Simulation summary

Crystal	Symmetry	Case	Functional	Remark	Result	experimental value
CuCoBr4	P2/m	-	r²SCAN	-	theoretical density 4.77 g cm⁻³; E_hull (compound itself excluded from the hull) 27 meV/atom; cohesive energy 2.84 eV/atom	-
rhombohedral Bi4Te5Se	R-3m	-	r²SCAN+rVV10	-	compression modulus 30 GPa	-
triclinic Tb7Cu3Te12	P1	-	r²SCAN	-	aa component of the lattice thermal conductivity tensor at room temperature (BTE with r2SCAN force constants) 1.58 W m-1 K-1; r2SCAN lattice thermal conductivity κL in the b direction at room temperature from the phonon Boltzmann equation 1.55 W m-1 K-1; lattice contribution to the c-axis thermal conductivity at room temperature from Boltzmann transport theory at the r2SCAN level 0.86 W m-1 K-1; phonon mean free path at 50% cumulative lattice thermal conductivity at room temperature (BTE, r2SCAN) 48.5 nm; mean κ_lat at room temperature with no phonon–isotope scattering (r2SCAN phonon BTE) 1.33 W m-1 K-1; four-phonon scattering rate of heat-carrying phonons normalized to their total rate at room temperature (Boltzmann equation, r2SCAN functional) 6.6 %	-
tetragonal SrRhBe	P4/nmm	-	anisotropic Eliashberg theory in r²SCAN	-	anisotropic Eliashberg Tc (r2SCAN, with any spin-orbit correction) 0.0 K	-
orthorhombic PtGeSe	Pca21	-	r²SCAN+rVV10	-	aa component of the lattice thermal conductivity tensor at room temperature (BTE with r2SCAN force constants) 17.54 W m-1 K-1; r2SCAN lattice thermal conductivity κL in the b direction at room temperature from the phonon Boltzmann equation 14.14 W m-1 K-1; lattice contribution to the c-axis thermal conductivity at room temperature from Boltzmann transport theory at the r2SCAN level 19.24 W m-1 K-1; phonon mean free path at 50% cumulative lattice thermal conductivity at room temperature (BTE, r2SCAN) 135.3 nm; mean κ_lat at room temperature with no phonon–isotope scattering (r2SCAN phonon BTE) 17.52 W m-1 K-1; four-phonon scattering rate of heat-carrying phonons normalized to their total rate at room temperature (Boltzmann equation, r2SCAN functional) 2.0 %	-
cubic Sr3CdO4	Pm-3m	-	r²SCANh	-	electronic part of the relative permittivity (εel) 4.13; lowest zone-center optical phonon frequency -76 cm^-1; maximum phonon frequency ω_max at Γ (with NAC) 471 cm^-1	-
monoclinic TlMn2S4	P2/m	-	Boltzmann equation in the hybrid HSE06	without scattering by electrons or spins, k-mesh untested; metallic, and in good metals electrons carry most of the heat; the lattice part leaves out scattering by electrons, so may be too high	κL,max/κL,min at room temperature (HSE06, BTE) 14.63; κL along the lowest-κ direction at room temperature (HSE06, BTE) 0.25 W m-1 K-1; average lattice thermal conductivity at room temperature from the Boltzmann transport equation (HSE06) 1.85 W m-1 K-1; HSE06 mean lattice thermal conductivity κ_lat at room temperature including boundary scattering in 50 nm grains 1.6 W m-1 K-1	-
tetragonal NiZnAl4	P4/mcc	spin-orbit: if heavy	linear response in r²SCAN	-	electron-phonon coupling parameter λel-ph 0.48	-
triclinic CuFe2V3O12	P-1	gap: HSE06, wavelength: 193, period: 100, width: 30, height: 150	r²SCAN+U with the gap of HSE06, with independent particles	-	refractive index n of the film at 193 nm 2.06; extinction coefficient k of the film at 193 nm 1.25	-
orthorhombic Sr3Pd2Au3	Cmcm	-	PBEsol	-	theoretical density 9.12 g cm⁻³; E_hull (compound itself excluded from the hull) 66 meV/atom; total density of states (TDOS) at EF 0.39 per eV per atom	-
tetragonal YCu2Ge2	I4/mmm	-	r²SCAN+rVV10	-	theoretical density 7.27 g cm⁻³; E_hull (compound itself excluded from the hull) -50 meV/atom; cohesive energy 4.72 eV/atom; total density of states (TDOS) at EF 0.22 per eV per atom	-
cubic MnNi6As	Fm-3m	-	G0W0 from PBEsol	-	excited-electron lifetime at 2 eV from one-shot GW on top of PBEsol 4.2 fs; hot-electron inelastic scattering length at 2 eV by G0W0 starting from PBEsol 1.9 nm; hot-electron inelastic scattering length at 5 eV by G0W0 starting from PBEsol 1.1 nm; G0W0/PBEsol hot-hole lifetime at 2 eV 1.9 fs; hole inelastic mean free path at 2 eV (G0W0 on top of PBEsol) 0.3 nm; ratio of majority-spin to minority-spin electron inelastic mean free paths at 2 eV (G0W0 on PBEsol) 4.5	-
orthorhombic Sc2InO	Cmcm	(131)-oriented surface	r²SCAN	-	electron work function 3.87 eV	-
tetragonal CuBe2GaSe4	I-42m	-	Boltzmann equation in r²SCAN	-	fraction of the phonon thermal conductivity carried by interband tunneling at room temperature (r2SCAN BTE) 0.67 %; ratio of maximum to minimum directional lattice thermal conductivity at room temperature from the Boltzmann transport equation with the r2SCAN functional 1.17; worst-direction phonon thermal conductivity kph at room temperature (Boltzmann transport, r2SCAN) 15.26 W m-1 K-1; r2SCAN Boltzmann-equation mean phonon linewidth relative to frequency at room temperature 0.87 %; average lattice thermal conductivity at room temperature (r2SCAN) 16.9 W m-1 K-1	-
Ni2VAl	Fm-3m	-	r²SCAN, from the optical spectrum	-	Drude plasma frequency 3.57 eV	-
orthorhombic NaAuGe	Imm2	-	Eliashberg theory (on r²SCAN's linear response, with PBEsol's spin-orbit correction)	-	Sommerfeld coefficient γ (r2SCAN, SOC-corrected where applicable) 2.60 mJ/(mol K²); anisotropic Eliashberg Tc (r2SCAN, with any spin-orbit correction) 0.1 K; electron-phonon coupling parameter λel-ph 0.379; superconducting critical temperature Tc (isotropic Migdal–Eliashberg, r2SCAN, with any spin–orbit coupling correction) 0.0 K; product λ⟨ω²⟩ of EPC constant and mean square phonon frequency in r2SCAN, with any SOC correction 73 meV²; ωln 9.8 meV	-
orthorhombic NdCoO3	-	(121)-oriented surface, no spin	r²SCAN	4f levels left out	E_vac − E_VBM 5.42 eV	-
Sr2CaTeO6	P21/c	-	r²SCANh	without LO-TO splitting	maximum zone-center phonon frequency (no LO-TO splitting) 751 cm^-1	-
Sc4GeTe3	Cmmm	-	Eliashberg theory (on r²SCAN's linear response, with PBEsol's spin-orbit correction)	-	Sommerfeld coefficient γ (r2SCAN, SOC-corrected where applicable) 12.19 mJ/(mol K²); anisotropic Eliashberg Tc (r2SCAN, with any spin-orbit correction) 0.0 K; electron-phonon mass enhancement parameter λ at the r2SCAN level, after any spin-orbit coupling correction 0.27; superconducting critical temperature Tc (isotropic Migdal–Eliashberg, r2SCAN, with any spin–orbit coupling correction) 0.0 K; twice the first moment of the Eliashberg function α²F(ω) 105.9 meV²; α²F-weighted log-average phonon energy from r2SCAN, including any correction for SOC 16.7 meV	-
triclinic AsTeSe2	P1	-	r²SCAN	-	compression modulus 5 GPa	-
orthorhombic RbVO3	Pbcm	-	r²SCAN+rVV10	-	lattice contribution to the thermal conductivity at room temperature, maximized over direction (Boltzmann equation, r2SCAN functional) 2.04 W m-1 K-1	-
trigonal CdInAsS	P3m1	-	r²SCAN+rVV10, Reuss's bound at 300 K	-	bulk modulus in the Reuss approximation at room temperature using r²SCAN with van der Waals corrections 59.2 GPa	-
MnP-type VAs	Pnma	-	PBEsol	-	atomic volume 14.7 A^3/atom	-
triclinic Ca5Mo2N7	P-1	-	TASK	-	calculated Eg 1.72 eV	-
orthorhombic Mg3V2O8	Cmce	-	HSE06, on the structure from r²SCAN, of the electrons alone, at long wavelengths	-	optical birefringence from the HSE06 hybrid functional 0.014; n (HSE06) 1.854	-
orthorhombic BaRhBi	Pnma	-	r²SCAN	-	formation energy -0.57 eV/atom	-
monoclinic ZrWO4	P2/c	-	r²SCAN	-	calculated Eg 0.42 eV	-
orthorhombic Y2Si3	Imm2	-	r²SCAN	-	atomic volume 21.5 A^3/atom	-
monoclinic Sc3Be2Si4	C2/m	-	r²SCAN	-	modulus of elasticity in shear 86 GPa; elastic modulus (E) 203 GPa	-
trigonal MgIr2Sn2	P-3m1	-	r²SCAN, for the best-conducting or the mean polarisation	above a zero of ε1 at 1.84 eV that is too damped to count	energy of the lowest-lying plasmon mode for the most conducting or the mean polarization 18.45 eV	-
tetragonal Na2CN2	I4/mmm	-	r²SCAN	-	formation energy -0.55 eV/atom	-
hexagonal ScSb	P63/mmc	-	r²SCAN+rVV10	-	compression modulus 73 GPa	ScSb (Fm-3m): bulk modulus 58 GPa